## Cu2SnTeSe2 (#44), (101) facet
r2SCAN meta-GGA results
remark: on the Cu2Sn side of (101), C next to Cu, O to Sn
dissociative adsorption barrier of gas-phase CO2 (r2SCAN): 2.234 eV
r²SCAN co-adsorption energy of adjacent CO2 fragments: 2.11 eV
r2SCAN saddle-point energy for CO2 dissociation: 2.23 eV

## Zr35Ti36FeAl36 (#166), NSP calculation
r2SCAN meta-GGA results
heat of formation: -0.3 eV/atom